Computed values

P42/mnm RuO2(100) on Fm-3m Cu(111), fit 2 / r2SCAN+rVV10 / work of separation 2.03 J/m² / shortest distance across 1.94 Å / contact potential 0.817 eV
InOCl/SnS bilayer / r2SCAN+rVV10 / binding energy 10.8 meV/Å² / spacing 3.41 Å / interface dipole 0.00807 eV
Hf3Ge2(110) [P4/mbm] on a CsS(101) [Immm] substrate / r2SCAN+rVV10 (remark: this method failed a lab check: work of separation) / work of separation 1.78 J/m²
GeS3Sr (P21/c) / HSE06 / computed least direct gap 3.53 eV / computed band gap with spin-orbit coupling 3.30 eV
Ag(110) [Fm-3m] on an Ag2SO4(011) [Fddd] substrate, fit 2 / r2SCAN+rVV10 / shortest distance across 2.40 Å / interface dipole -1.20 eV
Si(100) [Fd-3m]/GeO2(100) [P42/mnm] stack / r2SCAN+rVV10 with HSE06 band edges / valence offset (film less substrate) 3.42 eV / conduction offset (film less substrate) 0.790 eV
Au(100) [Fm-3m] on PbClF(001) [P4/nmm] / r2SCAN+rVV10 with HSE06 band edges (remark: this method failed a lab check: a barrier's change between two metals on one substrate) / electron barrier 0.952 eV / hole barrier 3.34 eV
LiCoO2(10-14) [R-3m]/BaTiO3(100) [Amm2] stack / r2SCAN+rVV10 with HSE06 band edges / valence offset (film less substrate) 0.821 eV / conduction offset (film less substrate) 1.56 eV
Ca2Ge(100) [Pnma]/AlSb(111)A [F-43m] stack, fit 3 / r2SCAN+rVV10 with HSE06 band edges / valence offset (film less substrate) 0.203 eV / conduction offset (film less substrate) -0.656 eV
PdGe(111) [Pnma] on a SrPd5(10-10) [P6/mmm] substrate / r2SCAN+rVV10 / work of separation 3.44 J/m² / shortest distance across 2.36 Å / contact potential -0.607 eV
MoP2(021) [Cmc21] on MgAs4(100) [P41212] / r2SCAN+rVV10 with HSE06 band edges (remark: this method failed a lab check: a barrier's change between two metals on one substrate) / electron barrier 0.943 eV / hole barrier 0.460 eV
Mn4Fe3Al (R-3m) / r2SCAN / magnetic moment 1.59 μB/atom